Calculated properties

DFT-r2SCAN gives NaLuO2 (C2/c) a density of 7.42 g/cm³ and a cohesive energy of 5.81 eV/atom.
r²SCAN+U gives Rb2MgCrF6 (P4/mmm) a density of 4.22 g/cm³ and an energy above competing phases of 36 meV/atom.
DFT-r2SCAN gives FeMoS3O12 (Pc, No. 7) a density of 3.37 g/cm³, an energy above competing phases of 18 meV/atom and a cohesive energy of 4.65 eV/atom.
DFT-PBE gives Co3TaSi2 (P6/mmm, No. 191) a density of 9.35 g/cm³, an energy above competing phases of 177 meV/atom, a cohesive energy of 5.82 eV/atom and a states at Fermi level of 0.97 per eV per atom.
DFT-r2SCAN predicts that Be4BaO5 (Fmm2, No. 42) has a density of 3.71 g/cm³, an energy above competing phases of 66 meV/atom and a cohesive energy of 6.03 eV/atom.
DFT-r2SCAN gives LiBF4 (lithium borofluoride) (Cmcm, No. 63) a density of 2.52 g/cm³, an energy above competing phases of -72 meV/atom and a cohesive energy of 5.05 eV/atom. As measured, LiBF4 (P3121) has a density of 1.967 g/cm³.
r²SCAN+D4 gives WTe2 (P21/m) a density of 8.86 g/cm³, an energy above competing phases of 12 meV/atom and a states at Fermi level of 0.14 per eV per atom. When WTe2 (orthorhombic, Pmn21) is measured, the density is 9.44 g/cm³.
r²SCAN+rVV10 gives CaSrO2 (Fd-3m, No. 227) a density of 4.34 g/cm³, an energy above competing phases of 28 meV/atom and a cohesive energy of 5.60 eV/atom.
r²SCAN+rVV10 predicts that InNaS2 (R-3m, No. 166) has a density of 4.06 g/cm³, an energy above competing phases of -81 meV/atom and a cohesive energy of 3.60 eV/atom.
r²SCAN+U predicts that Fe2MgF6 (P-1, No. 2) has a density of 3.95 g/cm³ and an energy above competing phases of 15 meV/atom.
r²SCAN+rVV10 predicts that Hf2LaTlS6 (Pmc21, No. 26) has a density of 6.39 g/cm³ and a cohesive energy of 5.62 eV/atom.
DFT-PBE predicts that BiCs5Te (Pm, No. 6) has a density of 3.19 g/cm³, an energy above competing phases of 74 meV/atom, a cohesive energy of 1.79 eV/atom and a states at Fermi level of 0.16 per eV per atom.